Calculated properties

When NiMn5O4(BO3)2 in Pmc21 is calculated with r2SCAN+U, the B–O nearest-neighbor distance is 1.37 Å, the Mn–O nearest-neighbor distance is 1.94 Å and the Ni–O nearest-neighbor distance is 1.99 Å.
We ran r2SCAN on FeCo₂Ge₂ in Pmma and found that its Co–Ge nearest-neighbor distance is 2.39 Å and its closest Fe–Fe contact distance is 2.49 Å.
When C₁₅H₁₂N₆O₃Zn in P1̄ is calculated with r2SCAN+rVV10, the O–H nearest-neighbor distance is 0.98 Å, the C–H nearest-neighbor distance is 1.09 Å, the C–N nearest-neighbor distance is 1.16 Å, the closest C–C contact distance is 1.38 Å, the Zn–N nearest-neighbor distance is 2.08 Å and the Zn–O nearest-neighbor distance is 2.09 Å.
When Zr₄FeZn in P4/mcc is calculated with r2SCAN, the closest Fe–Fe contact distance is 2.64 Å, the closest Zn–Zn contact distance is 2.64 Å and the Zr–Fe nearest-neighbor distance is 2.76 Å.
When K₂ThI₆ in P3̄1m is calculated with r2SCAN+rVV10, the Th–I nearest-neighbor distance is 3.08 Å and the K–I nearest-neighbor distance is 3.47 Å.
We ran r2SCAN on Ta3Se4 in C2/m and found that its Ta–Se nearest-neighbor distance is 2.57 Å.
We ran r2SCAN+rVV10 on TiS2 in R-3m and found that its Ti–S nearest-neighbor distance is 2.42 Å.
We ran r2SCAN+rVV10 on Al₂GeTe in I4̄2d and found that its Al–Ge nearest-neighbor distance is 2.44 Å and its Al–Te nearest-neighbor distance is 2.74 Å.
When CaAu₅Ge₂ in Immm is calculated with r2SCAN, the Au–Ge nearest-neighbor distance is 2.47 Å and the Ca–Au nearest-neighbor distance is 3.36 Å.
We ran r2SCAN on PrV2Al20 in Fd-3m and found that its V–Al nearest-neighbor distance is 2.56 Å, its closest Al–Al contact distance is 2.69 Å and its Pr–Al nearest-neighbor distance is 3.13 Å.
When Pd₃Au₄Bi in I4/mmm is calculated with r2SCAN, the Pd–Au nearest-neighbor distance is 2.81 Å and the Pd–Bi nearest-neighbor distance is 2.90 Å.
We ran r2SCAN on Nb₂IrB₂ in Immm and found that its closest B–B contact distance is 1.82 Å, its Ir–B nearest-neighbor distance is 2.23 Å and its Nb–B nearest-neighbor distance is 2.45 Å.
When Ca₂AgP in P2₁/m is calculated with r2SCAN, the Ag–P nearest-neighbor distance is 2.84 Å and the Ca–P nearest-neighbor distance is 2.99 Å.
We ran r2SCAN on Sc9InAl2 in P4/mmm and found that its Sc–Al nearest-neighbor distance is 3.13 Å, its closest Sc–Sc contact distance is 3.13 Å and its Sc–In nearest-neighbor distance is 3.16 Å.
We ran r2SCAN+rVV10 on Fr₂CaAt₄ in I4/mmm and found that its Ca–At nearest-neighbor distance is 3.11 Å and its Fr–At nearest-neighbor distance is 3.92 Å.
We ran r2SCAN on FrY₂F₇ in Cmmm and found that its Y–F nearest-neighbor distance is 2.20 Å and its Fr–F nearest-neighbor distance is 3.11 Å.
When Sc₃HfBi₄ in Cmmm is calculated with r2SCAN+rVV10, the Hf–Bi nearest-neighbor distance is 2.97 Å and the Sc–Bi nearest-neighbor distance is 2.98 Å.
When Sr₂Rh₃O₈ in C2/m is calculated with r2SCAN, the Rh–O nearest-neighbor distance is 1.96 Å and the Sr–O nearest-neighbor distance is 2.42 Å.
When Zr₂Ni₂AlBi in I4̄2d is calculated with r2SCAN, the Zr–Ni nearest-neighbor distance is 2.54 Å, the Ni–Al nearest-neighbor distance is 2.59 Å and the Ni–Bi nearest-neighbor distance is 2.69 Å.
When MnNi₃Ga in C2/c is calculated with r2SCAN, the Ni–Ga nearest-neighbor distance is 2.46 Å and the Mn–Ni nearest-neighbor distance is 2.48 Å.
We ran r2SCAN on VNi₂Zn in P4/mmm and found that its Ni–Zn nearest-neighbor distance is 2.52 Å and its V–Ni nearest-neighbor distance is 2.53 Å.
We ran r2SCAN+U on RbUTiO5 in C2/c and found that its Ti–O nearest-neighbor distance is 1.82 Å, its U–O nearest-neighbor distance is 2.10 Å and its Rb–O nearest-neighbor distance is 2.72 Å.
We ran r2SCAN on CsC2N7O6 in P-1 and found that its N–O nearest-neighbor distance is 1.21 Å, its closest N–N contact distance is 1.32 Å, its C–N nearest-neighbor distance is 1.34 Å, its closest C–C contact distance is 1.46 Å and its Cs–N nearest-neighbor distance is 3.18 Å.
When TiCo3B2 in P6/mmm is calculated with r2SCAN, the Co–B nearest-neighbor distance is 2.00 Å and the Ti–B nearest-neighbor distance is 2.77 Å.